ligand-exchange pathway from WOF4 + BH3 to WH(O)F3 + BH2F in the gas phase by transition-state theory with Eckart tunneling on r²SCAN-D4//ωB97X-D3(BJ) (remark: not checked against measurements; in ωB97M-V at 300 °C it's limited by collisions, so only an upper bound; overstated, as the saddle lies below the reactants; a second search found a slower path, over a saddle) -> log10 of the bimolecular rate constant in cm³/(molecule·s) at 100 °C (high-pressure limit) -9.5, log10 of the bimolecular rate constant in cm³/(molecule·s) at 200 °C (high-pressure limit) -9.8, log10 of the bimolecular rate constant in cm³/(molecule·s) at 300 °C (high-pressure limit) -10.1, log10 of the bimolecular rate constant in cm³/(molecule·s) at 400 °C (high-pressure limit) -10.4
the gas-phase ion-pair formation e⁻ + RhF4 → RhF3⁺ + F⁻ + e⁻ by PBE0-D3(BJ)//ωB97X-D3(BJ) (remark: not checked against measurements; a ground state's spin is unsure) -> thermochemical threshold at 0 K 11.03 eV
zinc-blende InP (space group F-43m), vacancy of In next to interstitial H, in its lowest form at each charge by r²SCAN -> lowest of the three principal elastic dipole components, charge -2, Fermi level pinned to the VBM (positive = lattice dilation) -7.4 eV, intermediate principal value of the elastic dipole tensor (positive = expansive) for charge state -2, Fermi level at the VBM -5.3 eV, maximum eigenvalue of the elastic dipole tensor P_ij for q = -2 and E_F = E_VBM (positive = expansive) -5.3 eV
otherwise H-covered Si(001)-2×1, with one P atom in the nearest like top site that isn't bonded to the site, reaction SiH2Cl2(g) → SiH2Cl* + Cl* (dissociative adsorption) at the two atoms of one dimer (bare Si and bare Si), no H on P, 2.36 nm² cell by HSE06-D3(BJ)//r²SCAN+rVV10 (remark: not checked against measurements) -> E_ads of the unreacted molecule (negative = bound) -0.55 eV, reaction energy from separated reactants to product -2.58 eV